compound	case	functional	remark	lg(r_net / s⁻¹) per site, competing pathways excluded, T = 150 °C	lg(r_net / s⁻¹) per site, competing pathways excluded, T = 250 °C	lg(r_net / s⁻¹) per site, competing pathways excluded, T = 350 °C
amorphous HfO2 with 6.7×10¹⁴ OH/cm²	reaction O-H* + InMe3 → O-InMe2* + CH4 (InMe3 = trimethylindium) at a full inhibitor layer of butanethiol (bound by BuSH + OH* → C4H9S* + H2O; 3.3 per nm²), less one molecule per cell,, 1.19 nm² surface unit cell, gas-phase pressure of 10 Pa	transition-state theory on HSE06-D3(BJ)//r2SCAN+rVV10	not checked against measurements; one patch of a glass that a learned potential made; with estimated vibrations	1.9	1.3	0.8